Simulation summary

[DFT (r2SCAN)] Na2H2Cl3F in Pm: mean nearest-neighbour (NN) separation for fluorine = 0.997 Å, mean nearest-neighbour (NN) separation for chlorine = 1.643 Å